GGA-PBEsol predicts that Be6NiO8 in Fm-3m has a K0 of 219 GPa.